First-principles data

According to DFT (r2SCAN), an O atom (bonded to 2 In and 1 Ga; 2.72 Å from the defect) at an O vacancy holding one H (charge +1; as H on metal; the missing O was bonded to 1 In and 3 Zn; nearest metals Zn at 1.9 Å, Zn at 2.3 Å, In at 2.6 Å, Zn at 2.9 Å and Ga at 3.2 Å) in a-InGaZnO4 cooled at a rate of 270 × 10¹² K/s (remark: not checked against measurements; a learned potential made the glass; includes a lasting rearrangement of the glass; without the cell's charged background, about 0.2 eV higher per unit of positive charge; with the core hole its sign may differ) has an O 1s XPS binding energy shift (initial-state approximation) referenced to the mean of all O sites in the defect-free film of 0.09 eV and a change in the atom's initial-state O 1s binding energy on introducing the defect of 0.02 eV.